DFT-r2SCAN run on Ti₄Nb₃MoFe₄ in P2/m finished: density of states N(E) averaged over approximately EF ± 0.4 eV = 0.875 states/eV per atom
DFT-PBEsol run on Mg₁₄NbCu in P6̄m2, Hᵢ⁰ center, 48-atom cell, from the pure elements finished: formation energy = -0.40 eV